Simulation summary

r2SCAN+rVV10 predicts that the etch step (*GeH)(*Si)2Si(OH) + HF(g) → (*Si)2SiF(OH) + *GeH2 (HF breaking the Si-Ge dimer bond) on Si0.5Ge0.5(100), OH-terminated Si and H-terminated Ge in each dimer, on alternate sides of the row (Si site with starting neighbours O 1.66 Å, Si 2.35 Å, Si 2.37 Å, Ge 2.47 Å, cell area 1.22 nm²) (remark: one random arrangement of the alloy) has a Si-F distance at the transition state (a bond that the reaction forms) of 2.22 Å, a Ge-H distance at the transition state (a bond that the reaction forms) of 2.06 Å, a F-H distance at the transition state (a bond that the reaction breaks) of 1.00 Å, a Si-Ge distance at the transition state (a bond that the reaction breaks) of 3.20 Å and a lower bound on the transition state's imaginary frequency of 227 cm-1.
r2SCAN+rVV10 predicts that the etch step (*O)SiF3 + HF(g) + NH3(g) → *OH + NH3(g) + SiF4(g) (HF breaking the last Si-O back bond, with NH3 as the proton's relay; once the site has reacted with 2 HF) on amorphous SiO2 with a surface concentration of 1.4 free –OH sites/nm² (scission of the 1.59 Å bond at the Si with starting bonds Si-F 1.56, 1.57, 1.58 Å and Si-O 1.59 Å, in-plane cell area 1.45 nm²) (remark: one patch of a glass that a learned potential made; one site of one small amorphous model; the saddle covers only a later part of the step; the surface is metastable, as it has a lower form) has a Si-F distance at the transition state (a bond that the reaction forms) of 1.56 Å, a N-H distance at the transition state (a bond that the reaction forms) of 1.02 Å, a O-H distance at the transition state (a bond that the reaction forms) of 1.03 Å, a F-H distance at the transition state (a bond that the reaction breaks) of 2.72 Å, a N-H distance at the transition state (a bond that the reaction breaks) of 1.62 Å and a Si-O distance at the transition state (a bond that the reaction breaks) of 2.63 Å.